Computed values

[HISS] self-trapped holes (a peroxide at charge +2) in amorphous Ga-Zn oxide (Ga:Zn = 1:2), mean across valence-band-edge sites (remark: a learned potential made the glass; not checked against measurements, and a related check on crystals missed): transition level below conduction band (+2/0) = 2.58 eV, transition level above valence band (+2/0) = 1.05 eV
[r²SCAN+rVV10] short-circuited Mo(110)/ZrO₂(001)/Mo(110) capacitor with a polar Pca2_1 film, 8 cation planes thick, bcc Mo strained to fit the film, abrupt single-domain model, polarization counted from cubic fluorite, with 1/2 H added for each outermost cation at its top interface, polarized away from the top interface (remark: not checked against measurements): shift of the top interface's electron barrier from the stoichiometric interface's = 0.14 eV
[HSE06 (partly with r²SCAN force constants) + T-matrix and Boltzmann transport] GaInZnO₄ (No. 160), Sn substituting for Ga, ordered approximant, net defect charge +1 e, 1×10²⁶ defects/m³, e-ph scattering omitted (remark: the same calculation in r2SCAN missed its lab check on dopants that give free carriers; the real, disordered material conducts heat much less well): mean phonon-defect scattering rate from the mass change alone (1.5 THz) = 0.29 ns⁻¹
[optB86b-vdW] a bilayer of GaSe-type Ga2SSe (Se-Ga-Ga-S from the bottom) on SnS2 in AbC CbbC stacking, sites lettered from the bottom, anions in capitals, strained to a common lattice (remark: not checked against measurements; sensitive to the choice of valence shells): energy relative to AbC AccA stacking = 74.89 meV per unit cell, interlayer spacing between the facing atomic planes = 3.751 Å
[PBEsol on rescaled r²SCAN geometries] AlCu₃ (No. 59), freestanding 0.63-nm-thick (100)-oriented thin film, setting with b longer than a, 3-atomic-layer film: density of states at the Fermi level = 0.387 states/(eV atom)
[TASK] N vacancy near the interface of SiO₂ on polar GaN surfaces, interface 2: N-polar GaN(0001̄) against SiO₂, site 3.2 Å into GaN with 4 Ga neighbours (remark: one site in one model; not converged with the cell's size; the same calculation in HSE06 missed its lab check): effective correlation energy U (charge +2) = 0.07 eV, effective correlation energy U (charge +1) = 2.05 eV
[r²SCAN on r²SCAN+rVV10 geometries] structurally distorted (100)-oriented cubic TaN with a bare surface, C atom (bonded to 2 H, C and Ga; one of 2 alike) of intact adsorbed GaEt3, θ = 0.65 nm⁻² (remark: the thin slab distorts; the surface is metastable, as it has a lower form): Bader charge of C (ground state) = -0.29 e, range of the initial-state C 1s shifts over the like atoms (highest less lowest) = 0.30 eV
[HISS] β-Ga₂O₃, S substituting for O next to a Ga monovacancy, 4 O around the Ga site (mean 1.84 Å) and 3 Ga around the O site (mean 1.87 Å), M = 0 μ_B for charge +1, 1 μ_B for charge 0 (remark: one charge is never the lowest (negative U); the same atoms are lower as another defect; a lower electronic state was found; it has rearranged away from the named sites; from an extrapolated curve; such barriers missed their lab check, and real ones can be far lower): classical capture barrier from the configuration-coordinate curves (electron capture at charge +1) = 0.59 eV, Marcus capture barrier (electron capture at charge +1) = 0.38 eV
[optB88-vdW//rev-vdW-DF2] HCOOH(ads) → HCOO(ads) + H(ads) on Rh(111) at a CH₂CHCH₂ precoverage of 3.0 nm⁻², slab cell with a surface area of 1.01 nm² (remark: the same calculation in rev-vdW-DF2 missed its lab check on clean surfaces' barriers; any barrier to entering the layer is left out): energy of the transition state relative to the gas-phase reactant = -0.47 eV
[r2SCAN] amorphous oxide with a metal composition of In:Ga:Zn = 3:1:2, Zn atom (bonded to 4 O; 2.51 Å from the defect) at interstitial H (charge +1; as a hydroxyl; nearest metals Zn at 2.5 Å, In at 2.5 Å, In at 2.8 Å, In at 2.9 Å and Ga at 2.9 Å) (remark: not checked against measurements; a learned potential made the glass; without the cell's charged background, about 0.2 eV higher per unit of positive charge; with the core hole its sign may differ): initial-state Zn 1s binding-energy shift (relative to its element's mean in the defect-free film) = 0.05 eV, initial-state Zn 1s binding-energy shift (relative to the same atom without the defect) = 0.16 eV
[r²SCAN with HSE06 band edges] Al₈SbAs₇ (No. 216), Er substituting for Al, ordered alloy, 16e, As×4 at 2.48 Å on average, optimal growth conditions for the defect, Δμ_Er = -2.27 eV, Δμ_Al = 0 eV (elemental reference) (remark: the guest's 4f shell is frozen; not checked against measurements): formation energy with Fermi level at valence band top (charge 0) = 1.69 eV, formation energy with Fermi level in mid gap = 1.69 eV
[transition-state theory on RPBE] a single Fe adatom at an A step (with a square microfacet) of Ni(111) (remark: the same calculation in r2SCAN+rVV10 missed its lab check on barriers; the prefactor is assumed, and may be tenfold off): rate per path of descending the step by exchange (25 °C) = 9.8e+06 s⁻¹, rate per path of descending the step by exchange (100 °C) = 1.2e+08 s⁻¹, rate per path of descending the step by exchange (250 °C) = 2e+09 s⁻¹, rate per path of descending the step by exchange (400 °C) = 9.9e+09 s⁻¹
[r²SCAN+rVV10] otherwise H-saturated Si(111) surface, band of the antisymmetric deformation of BH3 bonded to Si (the higher in wavenumber of 2 such; one mode per cell) at the reacting site after the step B2H6(g) → BH3* + BH3(g) (at two neighbouring top atoms (bare Si and bare Si)), 1.2 nm² per periodic cell (remark: the product may have lower forms): harmonic wavenumber = 1115 cm-1, harmonic wavenumber with D in place of H = 812 cm-1
[HSE06 on r²SCAN geometries] amorphous In-Ga mixed oxide with a molar In-to-Ga ratio of 2:1, O atom (bonded to 3 In and 1 Ga; 3.40 Å from the defect) at interstitial H (charge +1; as a hydroxyl; nearest metals Ga at 2.4 Å, In at 2.6 Å, Ga at 2.9 Å, In at 2.9 Å and In at 3.1 Å) (remark: such values missed their lab check; a learned potential made the glass): quadrupole coupling C_Q of ¹⁷O = -0.95 MHz
[HSE06] single H trapped at an O vacancy in amorphous In–Ge–O with an In:Ge cation ratio of 5:1 (remark: a learned potential made the glass; not checked against measurements; leaves out levels buried in the valence band; some of its traps are shallow in r2SCAN, and may ionise in a larger cell): standard deviation over sites of the filled Kohn-Sham defect level (charge -1) = 0.38 eV
[ωB97M-V/SMD//B3LYP-D4] the aqueous cleavage of the Si-Si bond of SiH3-SiH3 (a cluster model of silicon) by NH2O⁻, 3 further explicit waters, etchant at 1 mol/L, associative path (remark: this method missed its lab check; no saddle was found, so a constrained structure stands in for it): electronic energy of the first transition state relative to the separated reactants (Si-O forms) = -32.8 kJ/mol